Computed values

compound & symmetry & case & functional & remark & result \\
\hline
ZrSn₂S₄Se₂ & No. 156 & uniaxially strained by +3% along [11-20] & HSE06+D3(BJ) & without LO-TO splitting & highest-frequency Γ mode without LO–TO splitting 358 1/cm \\
Ga₂Al₄P₃As₃ & No. 25 & - & PBEsol & - & longitudinal sound speed in the polycrystalline material 6.150 km/s; speed of sound (shear waves, polycrystal) 3.482 km/s; θ_D^el 414.4 K \\
Cs₂NaAlCl₆ & No. 225 & - & PBEsol+D3(BJ) & - & calculated minimum direct energy gap 4.016 eV \\
HfPtPd₂ & No. 139 & - & r2SCAN & - & phonon-limited basal-plane resistivity at 300 K 13.43 μΩ cm; c-axis electron-phonon resistivity at 300 K 8.043 μΩ cm; electron-phonon coupling constant λ 0.179; electron MFP at 300 K 16.22 nm \\